Calculated properties

Calculations on an O atom (of a hydroxyl; neighbours Ga at 1.87 Å (which has 4 O), Ga at 2.29 Å (5 O); H at 0.969 Å; 0.97 Å from the defect) at interstitial H (charge -1; as a hydroxyl; nearest metals Ga at 2.4 Å, Ga at 2.6 Å, Ga at 2.7 Å, Ga at 2.7 Å and Ga at 2.8 Å) in amorphous In-Ga oxide (In:Ga = 1:5) with r2SCAN ΔSCF (remark: a learned potential made the glass; metals trap two of the electrons, and in HSE06 such forms are almost never as stable as charge +1; without the cell's charged background, about 0.2 eV higher per unit of positive charge) yield an O 1s chemical shift in binding energy, referenced to the average of all O sites in the defect-free film of 1.13 eV.
With r2SCAN ΔSCF on HSE06 geometries, we obtain for an O atom (bonded to 1 Zn at 1.96 Å, 2 In at 2.10 to 2.16 Å and 1 Ga at 2.14 Å; 5.0 Å from the defect's centre; 6.8 Å into the amorphous In3GaZn2O8 from the interface) at an O vacancy (charge +2; 6.8 Å into the amorphous In3GaZn2O8 from the interface) in a stack of a-Al2O3 on a-In3GaZn2O8 (remark: atoms' shifts narrowly missed their lab check; one small model of the interface; includes a wider rearrangement of the stack; an unsure alignment) an O 1s BE shift (reference: mean peak position inside the amorphous In3GaZn2O8, defect absent) of 0.10 eV.